DFT results

SG4 predicts that a neutral Ti antisite on the Ir site (TiIr) in tetragonal TiIr4Zn2Ga [P4/mmm, tetragonal] (supercell size: 32 atoms) has a density of states within about 0.4 eV of the Fermi level of 0.316 states/eV per atom.
MS-PBEl gives a (110) film of YZr2Ga (~8 Å thick, indexed on the ordered crystal's axes, outermost Zr replaced by Ta) a density of states within about 0.2 eV of the Fermi level of 1.283 states/eV per atom.
GGA-PBEsol predicts that a (110) film of MgTi2Mo (about 9 Å thick (on the ordered crystal's own axes), with Ca for the outermost Mg) has a work function of 3.45 eV.
HSE predicts that Ba4Al3InSn4H4 [P3m1] has a formation energy of -0.57 eV per atom.